Formula  System  Functional  Remark  Quadrupole coupling eQVzz/h of ⁵¹V [MHz]
diamond (carbon)  substitutional vanadium impurity, charge -1, spin 1, about Td symmetry, nucleus: V with 12 C at 1.82 to 2.57 Å, part of the defect and with the most spin  PBEsol on HSE06 geometries  not checked against measurements  0.00